Simulation summary

O-on-As defect near the interface of Al<sub>2</sub>O<sub>3</sub> on an As-terminated In<sub>0.5</sub>Ga<sub>0.5</sub>As(001) substrate (4.4 Å into the In0.5Ga0.5As from interface 1, the upper As-terminated (001) face of In0.5Ga0.5As against Al2O3, at a site bonded to 2 Ga + 2 In) was studied in TASK (remark: one site in one model; a metastable level in HSE06; the same calculation in HSE06 missed its lab check), where its E<sub>t</sub> − E<sub>v</sub> (+1/0), In<sub>0.5</sub>Ga<sub>0.5</sub>As equals 0.65 eV.